DFT results

| compound | symmetry | theory | superconducting temperature by anisotropic Eliashberg theory [K] | experiment |
|---|---|---|---|---|
| rhombohedral Rb₂Fr₂Se | No. 166 | anisotropic Eliashberg theory in PBEsol | 0.0 | - |
| TiN | - | anisotropic Eliashberg theory in PBEsol | 9.1 | superconducting temperature 4.86 K |
| rhombohedral Al₃Ca | No. 166 | anisotropic Eliashberg theory in PBEsol | 1.0 | - |
| cubic NbC | - | anisotropic Eliashberg theory in PBEsol | 11.7 | superconducting temperature 12 K (cubic, high density pressed powder, heated to 2600 C) |
| tetragonal TaTi₂HfN₄ | No. 139 | anisotropic Eliashberg theory in PBEsol | 18.8 | - |
| rhombohedral Li₃BO | No. 166 | anisotropic Eliashberg theory in PBEsol | 19.7 | - |
| cubic ReO₃ | - | anisotropic Eliashberg theory in PBEsol | 0.0 | - |
| cubic Ni₃CoH₈ | No. 221 | anisotropic Eliashberg theory in PBEsol | 0.0 | - |
| orthorhombic CoMgLiB₆ | No. 51 | anisotropic Eliashberg theory in PBEsol | 4.4 | - |
| monoclinic NiTc₉ | No. 11 | anisotropic Eliashberg theory in PBEsol | 4.8 | - |